DFT results

DFT (r2SCAN) gives rhombohedral Ba4Nb2WO12 (R-3m) an energy of formation of -3.09 eV per atom.
DFT (r2SCAN) predicts that trigonal LiNbO3 has a density of 4.64 g/cm³, an energy above competing phases of -27 meV/atom and a cohesive energy of 6.10 eV/atom. Measurements on it find a density of 4.7 g/cm³ (single crystal, Li-deficient).
the free ion's multiplets gives orthorhombic SmTmO3 (Pnma) a free f ion's effective moment at 300 K of 1.6 μB.
hybrid DFT (HSE06) predicts that SrSeO4 (P21/c) has a calculated least direct gap of 5.99 eV and a calculated band gap with spin-orbit coupling of 5.97 eV.
r²SCAN+rVV10 predicts that orthorhombic CuGaTeS (I2_12_12_1) has a shear modulus of 31 GPa and a Young's modulus of 82 GPa.
DFT (r2SCAN) predicts that triclinic Ba8ScRh7F40 (P-1) has an energy of formation of -3.01 eV per atom.
DFT (r2SCAN) predicts that the tetragonal Pd8In2S (0 0 1) surface (P4/mmm) has a work function of 5.35 eV.
r²SCAN+rVV10 gives orthorhombic LaRuGa2 (Pnma) a net moment of 0.00 μB per atom.